Calculated properties

- Ca3Hf2ZrBi6 (space group C2/m): DFT-r2SCAN average nearest-neighbor distance around Zr (CN = 6) 3.022 angstrom, average nearest-neighbor distance around Hf (CN = 6) 3.001 angstrom
- ZrSnTi2Te8 (space group C2/m): r²SCAN+D3(BJ) average nearest-neighbor distance around Zr (CN = 6) 2.891 angstrom, average nearest-neighbor distance around Sn (CN = 6) 2.940 angstrom
- Ca3Hf2ZrSb6 (space group Cm): DFT-r2SCAN average nearest-neighbor distance around Zr (CN = 6) 2.949 angstrom, average nearest-neighbor distance around Hf (CN = 6) 2.928 angstrom
- Zr2SnS6 (space group C2/m): r²SCAN+D3(BJ) average nearest-neighbor distance around Zr (CN = 6) 2.569 angstrom